Q: What does r2SCAN+rVV10//rev-vdW-DF2 give for the reaction RuF5* + BH2* → RuF4* + BH2F* on Ru(0001) (remark: the same calculation in rev-vdW-DF2 missed its lab check; further bonds break past the saddle)?
A: The ΔE‡ from the separately adsorbed reactants is 0.46 eV.

Q: What does B2GP-PLYP-D3(BJ)//ωB97X-D3(BJ) give for the gas-phase dissociative electron attachment e⁻ + SiH2(CF3) → SiH2⁻ + CF3 (remark: not checked against measurements)?
A: The reaction threshold energy from thermochemistry at 0 K is 1.60 eV.

Q: What does r2SCAN-D4//ωB97X-D3(BJ) give for the gas-phase dissociative electron attachment e⁻ + W(CO)4(CNMe) → W(CO)4 + CNMe⁻ (as loosely held pieces) (CNMe: methyl isocyanide) (remark: not checked against measurements)?
A: The reaction threshold energy from thermochemistry at 0 K is 2.37 eV.

Q: What does r2SCAN ΔSCF on r2SCAN+rVV10 geometries give for a surface Hf atom (bonded to 7 O, and to Cl of the adsorbate; 2.0 Å below the adsorbate-free surface's top heavy atom) beside intact adsorbed Si2Cl6 on OH-terminated m-HfO2(-111) (terminal OH: 2.3 nm⁻², bridging OH: 2.3 nm⁻²) (adsorbed at an areal density of 0.76/nm²) (remark: its lab check passed, but had no case like this; partly dissociated, with a bond stretched by over 18%; its calibration, in a metal, may not carry over; at best metastable, as a reacted form is lower; less sure for a transition metal in a compound)?
A: The BE(Hf 4f7/2) relative to E_vac of the surface prior to adsorption (single-line experimental calibration) is 21.58 eV.

Q: What does r2SCAN+rVV10 give for layered hexagonal GaN alloyed with Ca and Ge (16.7% and 16.7% of the cation sublattice, respectively), flat layers imposed (no applied stress, one SQS realization with cell contents Ga32Ca8Ge8N48) (remark: not checked against measurements)?
A: The E − Ewz is 392.3 meV per formula unit.

Q: What does LC-ωPBE-D3(BJ)/SMD//B3LYP-D4 with no outer waters and a literature proton hydration energy give for the aqueous equilibrium [Fe(H2O)6]²⁺ ⇌ [Fe(OH)(H2O)5]⁺ + H⁺ (remark: the same calculation in ωB97M-V/SMD missed its lab check; the method's mean absolute error on like measurements is 4.1 log units)?
A: The −log₁₀ Ka (T = 25 °C) is 9.3.

Task: estimate the RPBE on rescaled r2SCAN geometries result for (111) cleavage through a layer of substitutional Ge on Cu sites in Cu (No. 225) (Ge coverage 4.52 atoms nm⁻² or 1 per 4 primitive 1×1 cells, no net cell charge, cleavage through a 2.06 Å interlayer gap) (remark: not checked against measurements).
Answer: change in rigid work of separation per Ge atom relative to the pure crystal -0.64 eV, peak cohesive stress in unrelaxed cleavage, approximated by the stress at r2SCAN's peak-stress opening 14.8 GPa and relative change in maximum cleavage stress with respect to the pristine crystal, estimated at the separation where the r²SCAN traction peaks -14.7 %

Task: estimate the LAK result for CdI2-type TiTe2 (structure optimized with r2SCAN) (remark: without dispersion, so weakly bound layers or chains may lie too far apart; the lattice has imaginary phonons at 295 K in one or more functionals).
Answer: average Fermi velocity 4.63 ×10⁵ m/s

Task: estimate the r2SCAN+rVV10 result for Cu_3 on clean monoclinic ZrO2(-111) (non-reacted adsorption configuration) (remark: this method missed its lab check).
Answer: energy of the heaped or upright form less the flat-lying form 0.34 eV

Task: estimate the r2SCAN+rVV10 result for the reaction Ge-H* + BuSH → Ge-SBu* + H2 (BuSH = butanethiol) on H-terminated Ge(100)-(2×1), one H per surface dimer atom (1.28 nm² of surface per supercell).
Answer: H-H separation at the saddle point (bond formed in the reaction) 1.00 Å, dTS(S–Ge) of the bond formed in the reaction 2.62 Å, Ge–H separation at the saddle point for the bond that breaks 1.87 Å, S–H separation at the saddle point for the bond that breaks 1.64 Å and TS imaginary frequency (lower bound) 1258 cm-1

Task: estimate the PBEsol result for wurtzite AlN with Si on 6.25% of the cation sites and compensating vacancies on 2.08% of the cation sites (stress-free, one quasi-random Al44Si3N48 cell) (remark: the same calculation in r2SCAN+rVV10 missed its lab check).
Answer: ε∞,⊥ 4.56 and high-frequency dielectric constant parallel to the c axis 4.78

Q: What does PBEsol on r2SCAN geometries give for an extra Mo atom in amorphous Ta2O5 (charge +5, Fermi level at mid-gap, mean over cells' lowest sites) (remark: not checked against measurements; a learned potential made the glass)?
A: The formation energy with μ_Mo = E(bulk Mo) is -1.51 eV and the E_sol (ref. free Mo atom) is -8.63 eV.

Task: estimate the ωB97X-D3(BJ) result for gaseous YCl2(SH)⁻ (doublet, anion of: dichloro(sulfanyl)yttrium).
Answer: Hirshfeld charge of the yttrium atom 0.17 e, charge on each chlorine atom by Hirshfeld partitioning -0.40 e, net Hirshfeld charge on the hydrosulfide ligand -0.38 e, Hirshfeld atomic spin population of yttrium 0.93, Hirshfeld ρs per Cl atom 0.02 and Hirshfeld spin population on the sulfanyl ligand 0.03

Task: estimate the HSE06 on r2SCAN geometries result for an O atom (bonded to 2 In and 2 Zn at 1.95 to 2.24 Å) in amorphous InGaZnO4 cooled from the melt at 270 K/ps (melt-quench model no. 5, without defects) (remark: such values missed their lab check; a learned potential made the glass).
Answer: ¹⁷O QCC (C_Q) -2.79 MHz

Task: estimate the rev-vdW-DF2 result for the reaction Al(N(CH3)2)F2* → AlF2* + N(CH3)2* on Al-terminated γ-TiAl(110).
Answer: length of the breaking Al-N bond in the transition state 3.15 Å, transition-state imaginary-mode wavenumber with immobile slab atoms, sign dropped 107 cm-1, total net Bader charge of the adsorbed species in the TS geometry -1.46 e and ZPE difference between transition state and initial state -0.05 eV

Q: What does RPBE//rev-vdW-DF2 give for the dissociation of adsorbed EtCp into cyclo[C(CHCH3)CHCHCHCH]* and H* on the Rh(211) surface (remark: not checked against measurements)?
A: The reaction energy for separately adsorbed reactants and products is -0.02 eV.

Task: estimate the r2SCAN-D4//ωB97X-D3(BJ) result for gaseous La(iPrCp)2 (name: bis(isopropylcyclopentadienyl)lanthanum) (remark: not checked against measurements).
Answer: vertical ionization potential 4.51 eV and IP_ad (cation rearranges during geometry optimization) 4.22 eV

Q: What does transition-state theory on optB88-vdW//r2SCAN+rVV10 (no better than guessing on published processes) give for the initial uptake of (cyclopentadienyl)tris(dimethylamido)hafnium after the inhibitor butanal (100 Pa; a layer with a one-molecule gap in each cell wherever it stays) on clean Ru(0001) vs. amorphous HfO2 with 6.7 OH/nm² (precursor pressure at the surface 10 Pa) (remark: r2SCAN+rVV10 missed its lab check on sticking probabilities; first steps on ideal surfaces, not a film's selectivity; one patch of a glass that a learned potential made; this approach missed its lab check on selectivity; uptake on HfO2 is rough; uptake on Ru(0001) may be too high)?
A: The log10 of the uptake rate ratio of Ru(0001) to HfO2 at 150 °C is -3.6, the log10 of the uptake rate ratio of Ru(0001) to HfO2 at 250 °C is -5.0 and the log10 of the uptake rate ratio of Ru(0001) to HfO2 at 350 °C is -5.9.

Q: What does PBEsol give for S at the coincidence interface of Mo(110) with bcc Ta(110) (one solute atom per 0.63 nm², matched at 9:8 surface cells, rotated by 19.5°, Ta strained by 1.1% and 1.1%) (remark: the same calculation in r2SCAN missed its lab check; an idealized interface, with no sites tried inside the Ta; an atom of the conductor has entered the other material)?
A: The Rice-Wang change in cleavage work per impurity atom (negative when embrittling), impurity left on the Mo side of the cleaved interface is -3.15 eV.

Task: estimate the r2SCAN result for an In atom (bonded to 5 O; 3.58 Å from the defect) at an O vacancy holding two H (charge 0; as two H on metals; the missing O was bonded to 3 In and 1 Zn; nearest metals In at 1.9 Å, In at 2.5 Å, In at 2.5 Å, Zn at 2.6 Å and In at 3.6 Å) in amorphous In-Ga-Zn oxide (In:Ga:Zn = 5:1:3) (remark: such values missed their lab check, which had only other elements; a learned potential made the glass).
Answer: C_Q(¹¹⁵In) -185 MHz and quadrupolar asymmetry parameter ηQ 0.43

Task: estimate the LAK on r2SCAN geometries result for a Ga atom (neighbours O at 1.82, 1.86, 1.89 and 2.00 Å; nearest metal Ga at 2.84 Å; 1.82 Å from the defect) at an O vacancy (charge +1; the missing O was bonded to 2 Ga and 1 Zn; nearest metals Ga at 1.7 Å, Ga at 1.8 Å, Zn at 2.0 Å, Ga at 2.7 Å and Zn at 3.4 Å) in amorphous In-Ga-Zn oxide (In:Ga:Zn = 1:3:2) (remark: a learned potential made the glass; this form is never the stable one in HSE06).
Answer: s-orbital spin population in the atom's PAW sphere 0.002 electrons, p-electron spin moment of the atom within its PAW sphere 0.008 electrons and on-site d spin population (PAW sphere) 0.007 electrons

Q: What does r2SCAN+rVV10 give for anatase TiO2 co-doped with 1 Ga and 1 Ta on Ti sites per 16 formula units (lowest-energy configuration found, zero stress, space group Pmm2) (remark: not checked against measurements)?
A: The maximum atomic displacement of O relative to its ideal position is 0.05 Å.

Task: estimate the HSE06//r2SCAN+rVV10 result for the reaction O(surface) + 2 HCl(g) → 2 Cl(surface) + H2O(g) on initially pristine wurtzite-phase ZnO (10-10) after 1 O → 2 Cl exchange at 4.5 O per nm² (periodic surface cell, 1.34 nm² in area) (remark: not checked against measurements; a rebuilt layer, which a real surface needn't reach).
Answer: cumulative average reaction energy up to this coverage, starting from zero -2.18 eV and incremental reaction energy, averaged from 3.0 per nm² up to this coverage -1.80 eV

Q: What does a collision-limit estimate on CCSD(T)//PBE0-D3(BJ) with Lindemann falloff give for the gas-phase reaction SiCl3OCH(CH3)2 → SiCl3OCHCH3 + CH3 (remark: not checked against measurements)?
A: The decadic logarithm of the maximum rate coefficient in s⁻¹ at 300 °C in 100 Pa of N2 is -14.1.

Task: estimate the PBEsol result for wurtzite ZnO:Sc with 4.17% cation-site substitution and 2.08% of cation sites vacant for charge compensation (unstressed, one Zn45Sc2O48 SQS, uniform polarity inversion across the flat-layer hexagonal state).
Answer: spontaneous polarization Ps (half the switched charge along c) 83.2 μC/cm²

Task: estimate the RPBE-D3//r2SCAN+rVV10 result for MoO2Cl2 adsorbed on bare rutile TiO2(110) (coverage 0.87 per nm², reacted: split into MoO2Cl (on O and Ti) and Cl (on Ti), 1 Mo-Cl bond opened) (remark: not checked against measurements; depends on the slab's thickness; other products may be lower).
Answer: reactive adsorption energy E_ads vs. gas-phase adsorbate (more negative = stronger binding) -1.86 eV

Q: What does RPBE//rev-vdW-DF2 give for ZnBr2 (No. 142) (remark: not checked against measurements)?
A: The harmonic-phonon reaction free energy for formation from solid Zn and Br2 gas (200 °C, 1 bar) is -0.645 eV per atom, the harmonic-phonon reaction free energy for formation from solid Zn and Br2 gas (300 °C, 1 bar) is -0.594 eV per atom and the harmonic-phonon reaction free energy for formation from solid Zn and Br2 gas (400 °C, 1 bar) is -0.544 eV per atom.

Task: estimate the r2SCAN result for an O atom (bonded to 2 Ga and 1 Zn; 2.42 Å from the defect) at an O vacancy holding one H (charge -1; as H on metal; the missing O was bonded to 2 Ga and 1 Zn; nearest metals Ga at 1.4 Å, Zn at 1.5 Å, Ga at 2.1 Å, Zn at 3.1 Å and Ga at 3.3 Å) in amorphous Ga-Zn-O with Ga:Zn = 2:1 (remark: not checked against measurements; a learned potential made the glass; metals trap two of the electrons, and in HSE06 such forms are almost never as stable as charge +1; without the cell's charged background, about 0.2 eV higher per unit of positive charge; with the core hole its sign may differ).
Answer: initial-state O 1s core-level shift (CLS) from the mean O binding energy in the defect-free film -0.42 eV and initial-state O 1s core-level shift (CLS) from the same atom's binding energy in the pristine structure -0.66 eV

Task: estimate the TASK result for a Si dangling bond (backed by three Si, a model of the Pb1 centre) with B in place of the Si near the interface of Si4O5N2 layer on Si(001) (1.1 Å on the silicon side of interface no. 2) (remark: one site in one model; shallow levels aren't counted).
Answer: most stable defect charge state with the Fermi energy at the top of the silicon valence band 0.00 e and equilibrium charge state at EF = EC in Si -1 e

Task: estimate the HSE06 result for CdCaGe (No. 189) (structure optimized with r2SCAN) (remark: its Fermi surface is small, so slight doping could change this greatly; this method found a gap on its coarse mesh, which may be false).
Answer: average Fermi velocity 5.21 ×10⁵ m/s

Task: estimate the r2SCAN result for Na-Ga co-doped wurtzite ZnO with 8.33% Na and 8.33% Ga on the cation sites (single-domain, fully relaxed Zn40Na4Ga4O48 supercell, one special quasi-random structure) (remark: the same calculation in r2SCAN+rVV10 missed its lab check).
Answer: d33 13.5 pm/V, d31 -6.2 pm/V, d15 -12.6 pm/V and effective piezoelectric coefficient d33,f of a clamped film along c 6.78 pm/V

Q: What does CCSD(T)//ωB97X-D3(BJ) give for the reaction SiClBr(g) + e⁻ → SiBr⁺(g) + Cl⁻(g) + e⁻ (remark: not checked against measurements)?
A: The reaction threshold energy from thermochemistry at 0 K is 8.08 eV.